Computed values

gas-phase dissociative electron attachment e⁻ + GeMe3(SMe) → GeMe2(SMe)⁻ + CH3 / CCSD(T)//ωB97X-D3(BJ) (remark: not checked against measurements) / thermochemical threshold E$_{th}$(0 K): 1.61 eV
gas-phase dissociative ionization e⁻ + Zr(OMe)4(PH3) → Zr(OMe)3(PH3) + OCH3⁺ (rearranged) + 2 e⁻ / r2SCAN-D4//ωB97X-D3(BJ) (remark: not checked against measurements) / thermochemical threshold E$_{th}$(0 K): 11.93 eV